First-principles data

Q: What does r²SCAN with spin–orbit coupling give for K2TcN3 in Cmcm?
A: The electronic band gap at the r2SCAN+SOC level is 0.62 eV.